CaH6IrRb in F-43m, #216 by GGA-PBEsol (remark: doubtful) -> hole effective mass (harmonic mean over directions) 7.196 mₑ
cobalt sulfarsenide (CoAsS) in Pmn21, #31, +1.2% [010]/[001] shear strain by CHGNet 0.3.0 (machine-learned potential) (remark: without LO-TO splitting) -> highest-frequency Γ mode without LO–TO splitting 247 cm^-1
CaGa2Ru in P4/mmm, #123 by GGA-PBEsol -> density of electronic states g(E) within roughly 0.2 eV on either side of the Fermi level 0.331 states/eV per atom, ⟨vF⟩ 5.079 10⁵ m/s, isotropic shear modulus μ (Hill approximation) 57.44 GPa, Young's modulus (Voigt–Reuss–Hill average) 143.3 GPa, single-crystal elastic constant C11 165.0 GPa, single-crystal elastic constant C12 67.89 GPa
GeS2Se6Sn3 in P3m1, #156 by rVV10 -> V/N 25 Å3/atom